First-principles data

[r2SCAN+rVV10] O vacancy near the interface between amorphous HfO2 and monolayer WSe2, HfO2 on top, interface 2, depth 3.5 Å into a-HfO2, 4 hafnium neighbors (remark: one site in one model; one charge is only metastable; not converged with the cell's size; the same calculation in HSE06 missed its lab check): transition level above valence band of monolayer WSe2 (+1/0) = 1.42 eV